Calculations on cubic intermetallic Zr6Cu17Al7 (Fm-3m, no. 225) with r²SCAN yield a shear elastic modulus of 61 GPa and an elastic modulus of 160 GPa.
Calculations on Y2AgAuO4 (P-6m2) with r²SCAN yield a shear elastic modulus of 29 GPa and an elastic modulus of 81 GPa.